Simulation summary

ordered In0.5Ga0.5P0.25As0.75 (F-43m)
functional: r2SCAN
formation energy from the elements: -0.4 eV atom⁻¹